At the ωB97X-D3(BJ) level, the gas-phase ligand exchange Ru(CH3)Cp(CO)2 + SiH3N(CH3)2 → Ru(N(CH3)2)Cp(CO)2 + SiH3CH3 shows a Ru-N distance (new bond in the first product) of 2.07 Å, a Ru-N Mayer bond order (new bond in the first product) of 0.82, a Hirshfeld charge on the Ru in the first product of 0.38 e, a Si-C distance (new bond in the second product) of 1.87 Å, a Si-C Mayer bond order (new bond in the second product) of 1.10 and a Hirshfeld charge on the Si in the second product of 0.31 e.